DFT results

Within LAK on r²SCAN geometries, InGaZnO4 (R3m) with Ti on 25% of the Ga sites (3.1×10²¹ cm⁻³) (crystal with Ga and Zn in separate layers, periodic array of neutral dopants, at the undoped r2SCAN lattice, no spin-orbit coupling) (remark: not checked against measurements; dopant states pin the Fermi level, so the carrier count is an estimate) is found to have a Ti character of the CBM of 1.4 % and a minority-spin CBM minus majority-spin CBM of 0.009 eV.
Within LAK on r²SCAN geometries, Ti-doped ZnO (P63mc, 6.25% of Zn sites substituted, 2.6×10²¹ cm⁻³) (without spin-orbit coupling, periodic arrangement of neutral dopant atoms, undoped bulk r2SCAN cell dimensions) (remark: not checked against measurements; dopant states pin the Fermi level, so the carrier count is an estimate) is found to have a Ti character of the CBM of 1.8 % and a minority-spin CBM minus majority-spin CBM of 0.017 eV.